First-principles data

According to r2SCAN, Cu on Zn's site at the threading edge (a-type) dislocation in ZnO in P63mc (Burgers vector 1/3⟨11-20⟩, line along [0001], glide plane (1-100), core structure: 8 ring, one defect per 10.4 Å of line) has a shortest interatomic distance to Cu at the core in charge state 0 of 1.83 Å, a Löwdin charge on Cu at the dislocation core in charge state 0 of 1.06 e, a m_Hirshfeld(Cu) at the dislocation core, q = 0 of 0.56 Bohr magnetons, a lowest-energy site to core center distance (q = 0) of 0.7 Å and a percentage excess in Voronoi volume, in the pristine core, at its preferred site in charge state 0 of 4.4 %.